bare β-Si3N4(10-10), surface N atom (bonded to 2 Si; level with the surface's top heavy atom; one of 6 alike)
functional: r2SCAN on r2SCAN+rVV10 geometries
ground-state Bader charge of N: -2.17 e
Bader charge on core-ionised N, counting the hole's positive charge: -1.61 e